Within LAK ΔSCF on r²SCAN geometries, an In atom (with a share of the trapped electrons; neighbours O at 2.09, 2.10 and 2.15 Å; nearest metal In at 2.88 Å; 1.86 Å from the defect) at an O vacancy with one H 2.8 Å away (charge -1; as H on metal; the missing O was bonded to 3 In; the metals nearest to the vacant site are In at 1.9 Å, In at 2.0 Å, In at 2.5 Å, In at 3.1 Å and In at 3.2 Å) in amorphous multicomponent oxide with In, Ga and Zn cations in a mole ratio of 4:2:3 (remark: not checked against measurements; a learned potential made the glass; metals trap two of the electrons, and in HSE06 such forms are almost never as stable as charge +1; without the cell's charged background, about 0.2 eV higher per unit of positive charge) is found to have a ΔEB(In 3d) with respect to the pristine-film In average of -0.38 eV.
An O atom (bonded to 1 In and 2 Ga; 2.81 Å from the defect) at an O vacancy (charge 0; the missing O was bonded to 1 In, 1 Ga and 1 Zn; nearest metals In at 1.3 Å, Ga at 1.7 Å, Zn at 3.2 Å, In at 3.4 Å and Zn at 3.5 Å) in amorphous In-Ga-Zn oxide (In:Ga:Zn = 1:2:1) was studied in DFT (r2SCAN) (remark: not checked against measurements; a learned potential made the glass; includes a lasting rearrangement of the glass; with the core hole its sign may differ), where its O 1s binding energy shift without final-state effects, relative to the O average in the defect-free film equals 0.33 eV and its change in the atom's initial-state O 1s binding energy on introducing the defect equals 0.02 eV.